DFT results

PET-OMat-S (machine-learned potential) gives MnCoNiIn [F4̄3m, cubic] a longitudinal speed of sound in a polycrystal of 5.047 km/s, a transverse speed of sound in a polycrystal of 2.607 km/s and an elastic Debye temperature of 363.8 K.
DFT (LDA) predicts that RbTlO₂ [R3̄m, rhombohedral] (at the lattice parameters of RbLaO₂) has a calculated smallest direct gap of 0.570 eV.
DFT-PBEsol gives ordered Mg₀.₅Zn₀.₅Cl₂ [I4̄, tetragonal] a highest zone-centre vibration of the computed cell of 371.9 cm⁻¹ and an energy of mixing from ZnCl2 and MgCl2 in the I-42d structure of 0.651 meV/atom.
MS1 gives ordered YSi₀.₇₅Ge₀.₂₅ [Cm, monoclinic] a volume of 22.0 Å³/atom.